Computed values

## H interstitial near the m-HfO2(001)/a-SiO2 interface, 0.6 Å into the monoclinic HfO2 from interface 2, bonded to 1 O at charge +2, bonded to 1 Hf + 1 Si at charge -1
HSE results
remark: one site in one model; its depth differs with its charge; this method missed its lab check
trap level E_t(+1/-1) above E_V of monoclinic HfO2: 4.19 eV
energy of the monoclinic HfO2 CBM above the (+1/-1) defect transition level: 1.49 eV
thermodynamic charge-state transition energy (+1/-1) measured from the valence band top of amorphous SiO2: 4.81 eV
CTL (+1/-1) depth below the a-SiO2 CBM: 2.67 eV